First-principles data

Within PBE, Pt1 Si1 V1 (110) (F-43m, cubic) (4.1 Å thick layer) is found to have a work function of 4.54 eV.
Within PBEsol, the (101) surface of rutile GeO2 (P42/mnm) (9.7 Å film) is found to have an average nearest-neighbor distance ⟨d<sub>NN</sub>⟩ of 1.815 angstrom, a slab thickness between the outermost nuclei of 9.061 angstrom and a minimum nearest-neighbour distance of 1.759 angstrom.
Within PBE0@PBE, a neutral tellurium vacancy (V<sub>Te</sub>) in Pb3 Se2 Te1 (Immm, orthorhombic) (30-atom supercell) (remark: doubtful) is found to have a theoretical widest band gap in the vicinity of the Fermi level of 1.117 eV.
The (110) surface of β-Y2Si2O7 (C2/m) (10.7 Å film) was studied in PBEsol, where its EA equals 2.09 eV.
Within r2SCAN, TiO2 (Pnma) is found to have a formation enthalpy of -3.26 eV/atom. When TiO2 (phase not stated) is measured, the formation enthalpy is -944.7 kJ/mol (298 K).
Within rev-vdW-DF2, a 2D sheet of Hf1 Se1 Te1 (P3m1, trigonal) (3-layer slab) is found to have an electronic DOS in a window of about ±0.2 eV centered on the Fermi energy of 0.147 states/eV per atom.
Within HSE06@PBE, a 2D sheet of Bi1 Sb1 Se2 Te1 is found to have a theoretical widest band gap in the vicinity of the Fermi level of 1.361 eV and a theoretical HOMO-LUMO energy gap ΔE<sub>HL</sub> of 1.361 eV.
A neutral boron interstitial defect (B<sub>i</sub>) in delta-AuSn (32-site supercell, μ_Au at the Au-rich limit) was studied in r2SCAN+rVV10 (remark: doubtful: it includes the strain energy of another functional's geometry), where its formation enthalpy equals 2.52 eV.
Within PBEsol, the (11-20) surface of SnSiGe2 (R3m) (6.2 Å film, hydrogen-capped) is found to have an EA of 3.42 eV.
Within LDA, As2 Ga1 In2 Sb1 (11-20) (P3m1, trigonal) (4.4 Å thick layer) is found to have an ionization potential (IP) of 5.24 eV.
Within PBEsol, ordered Ge<sub>0.5</sub>Si<sub>0.5</sub>O<sub>2</sub> (001) (P-42<sub>1</sub>m, tetragonal) (5.6 Å thick layer) is found to have an average nearest-neighbor distance ⟨d<sub>NN</sub>⟩ of 1.702 angstrom, a slab thickness between the outermost nuclei of 5.775 angstrom and a minimum nearest-neighbour distance of 1.680 angstrom.
Within SevenNet-0 (machine-learned potential), Hf1 Li7 Na1 O6 (P1, triclinic) is found to have a B<sub>0</sub> of 73 GPa.
A 2D sheet of ordered AlTe<sub>0.5</sub>Se<sub>0.5</sub> was studied in HSEsol (remark: doubtful), where its ionization potential (IP) equals 5.85 eV.
Within RPBE, a neutral strontium interstitial (Sr<sub>i</sub>) in ordered Ba<sub>0.5</sub>Sr<sub>0.5</sub>HfO<sub>3</sub> (Cmmm, orthorhombic) (relative to the pure elements, supercell of 30 atoms) (remark: doubtful: it includes the strain energy of another functional's geometry) is found to have a formation enthalpy of 7.78 eV.
Within PBEsol, ordered K<sub>0.5</sub>Li<sub>0.5</sub>Ta<sub>0.5</sub>Nb<sub>0.5</sub>O<sub>3</sub> (C2, monoclinic) (remark: doubtful) is found to have an effective mass of electrons of 3.02 m0.
A neutral zinc-on-magnesium antisite defect (Zn<sub>Mg</sub>) in ordered Mg<sub>0.5</sub>Zn<sub>0.5</sub>O (R-3m, rhombohedral) (28-atom supercell) was studied in r2SCAN, where its mean outward relaxation of the nearest neighbours around the defect equals 0.028 angstrom and its maximum change in position of a host atom equals 0.028 angstrom.
A 2D sheet of gallium(II) sulfide (R-3m, rhombohedral) (3-layer slab) was studied in PBE+D3, where its ionization potential (IP) equals 5.79 eV. Experiment gives GaS (P63/mmc) an ionisation energy of 6.5 eV.
Within PBE, the (110) surface of Ni2CuAl (Pmm2) (4.2 Å film) is found to have a work function of 4.78 eV.
Within MACE-MPA-0 (machine-learned potential), Al1 Bi2 O6 Ti1 (R-3, rhombohedral) (remark: doubtful: the cell is unstable against strain in DFT) is found to have a Hill shear modulus of 46.75 GPa, a modulus of elasticity (Hill average) of 124.4 GPa, an elastic constant C<sub>11</sub> of 205.2 GPa, an elastic constant C<sub>12</sub> of 124.6 GPa, an elastic constant C<sub>13</sub> of 70.11 GPa and an elastic constant C<sub>33</sub> of 179.8 GPa.
Sulfur substituting for phosphorus (S<sub>P</sub>) (next to 6 Mn and 3 Ni) in Mn1 Ni1 P1 (P-62m, hexagonal) (substituted fraction x = 1/9) was studied in r2SCAN, where its electronic DOS in a window of about ±0.4 eV centered on the Fermi energy equals 0.469 states/eV per atom, its spin polarization P close to the Fermi level equals -0.79 %, its total spin magnetic moment of the cell equals 33.35 Bohr magnetons and its maximum site-projected spin moment equals 3.576 Bohr magnetons.
Within GFN1-xTB (tight binding), ordered In<sub>0.6</sub>Al<sub>0.4</sub>P (Imm2, orthorhombic) is found to have a Hill shear modulus of 30.06 GPa, a modulus of elasticity (Hill average) of 78.69 GPa, a ν<sub>VRH</sub> of 0.309, a theoretical Vickers hardness (H<sub>v</sub>, empirical model) of 4.539 GPa, a v<sub>L</sub> (polycrystal) of 5.344 km s⁻¹ and a v<sub>t</sub> (polycrystal) of 2.810 km s⁻¹.
Li substituting for Ni (next to 4 Mn and 8 Ni) in MnFeNi6 (P4/mmm) (under -2% of biaxial strain in the (001) plane, 8.33% Li) was studied in PBEsol, where its electronic DOS in a window of about ±0.4 eV centered on the Fermi energy equals 0.798 states/eV per atom, its spin polarization P close to the Fermi level equals -18.42 %, its total spin magnetic moment of the cell equals 18.2 Bohr magnetons and its maximum site-projected spin moment equals 3.272 Bohr magnetons.
Within r2SCAN+rVV10, ordered TaMoS<sub>2.5</sub>Se<sub>1.5</sub> (Pm, monoclinic) (remark: doubtful: it includes the strain energy of another functional's geometry) is found to have a formation enthalpy of -1.02 eV/atom.
Molybdenum substituting for titanium (Mo<sub>Ti</sub>) (site 2 of 2) in C4 Ti3 W1 (R-3m, rhombohedral) (substituted fraction x = 1/12) was studied in PBE, where its lattice parameter a equals 3.065 angstrom, its unit-cell edge length c equals 30.20 angstrom, its mean dopant–neighbour distance over the 6 closest atoms equals 2.171 angstrom and its relative change in mean atomic volume equals -0.059 %.
A neutral aluminum vacancy (V<sub>Al</sub>) (site 2 of 3) in ordered In<sub>0.25</sub>Al<sub>0.75</sub>N (Cm, monoclinic) (relative to the pure elements, supercell of 32 atoms) was studied in PET-OMat-S (machine-learned potential), where its formation enthalpy equals 8.37 eV.
A neutral hafnium vacancy (V<sub>Hf</sub>) in Hf1 Mg1 (R-3m, rhombohedral) (32-site supercell, μ_Hf at the Hf-rich limit) was studied in AM05 (remark: doubtful: it includes the strain energy of another functional's geometry), where its formation enthalpy equals 2.26 eV.
Within PBE+D3(BJ), a 2D sheet of In6 S1 Se5 (Cm, monoclinic) (2-layer slab) (remark: doubtful) is found to have an ionization potential (IP) of 5.74 eV.
Within r2SCAN, HfZrTi2O8 (P422) is found to have an average volume per atom of 10.4 Å^3/atom.
A neutral copper-on-aluminum antisite defect (Cu<sub>Al</sub>) in Al1 Cu3 (Pmmn, orthorhombic) (32-site supercell, μ_Al at the Al-rich limit) was studied in r2SCAN, where its formation enthalpy equals 1.09 eV.
Within PBEsol, Al2 N4 Sc1 Y1 (11-20) (R-3m, rhombohedral) (7.8 Å thick layer) is found to have an EA of 2.66 eV.
O4 V1 W1 (Cmmm, orthorhombic) was studied in PBE (remark: without LO-TO splitting), where its highest phonon wavenumber at q = 0 (without LO–TO splitting) equals 675 cm-1.
Ag1 Al1 S1 Se1 (010) (Cc, monoclinic) (12.2 Å thick layer) was studied in HSE06, where its theoretical energy band gap equals 2.75 eV.